Cd2P2Se6 (R-3); DFT-r2SCAN; electronic permittivity by r2SCAN: 7.09
CaF2I2Sr (P4mm, no. 99); DFT-HSE06; theoretical least direct gap: 5.27 eV
FeGaTe2 (C2/m, no. 12); r2SCAN+rVV10; volume: 27.9 Å³ per atom
K2Pt (I4/mcm, no. 140); DFT-r2SCAN; formation energy: -0.01 eV per atom
Al2O6Sr3 (I4/mmm, no. 139); DFT-r2SCAN; volume: 12.9 Å³ per atom
Cl6PoTe2Zr (P2, no. 3); HSE06 with spin-orbit coupling; share of the conduction edge's spins on one axis in HSE06: 83 %; spin splitting at the conduction edge in HSE06: 126 meV; band gap with spin-orbit coupling in HSE06: 1.07 eV; share of the valence edge's spins on one axis in HSE06: 81 %; spin splitting at the valence edge in HSE06: 103 meV; linear coefficient of the conduction edge's spin splitting in HSE06: 0.81 eV Å
NbPt (P4/mmm); DFT-r2SCAN; width of the hyperbolic range of photon energy: 0.00 eV; chroma C*: 6; lightness L*: 83; redness a*: 0.00; yellowness b*: 6; least plasma energy over polarisations: 6.34 eV
AgSe2Y (R-3m, no. 166); DFT-HSE06; theoretical least direct gap: 3.03 eV; density: 6.07 g/cm³ [experiment: AgSe2Y (orthorhombic, AgErSe2 type, P212121): density = 5.79 g/cm³ (X-ray density)]
Ga2O5Si (P-1, no. 2); a learned potential, harmonic, on a structure that the potential relaxed and DFT didn't; lowest optical phonon at Γ (negative if imaginary) by a learned potential: 118 cm⁻¹; highest phonon at Γ without the LO shift by a learned potential: 1005 cm⁻¹; lowest phonon among the waves that double the cell (negative if imaginary) by a learned potential: 74 cm⁻¹; most imaginary phonon (negative, or 0 if there is none) by a learned potential: 0 cm⁻¹; top of the phonon spectrum by a learned potential: 1083 cm⁻¹; mean phonon frequency by a learned potential: 469 cm⁻¹
Tl2ZrSnS4 (C2/c); DFT-r2SCAN; net magnetic moment: 0.00 μB per atom
H4MgNa2 (I4/mmm, no. 139); DFT-HSE06; theoretical least direct gap: 5.09 eV
BaCd2In2 (I4/mmm, no. 139); DFT-r2SCAN; net magnetic moment: 0.00 μB per atom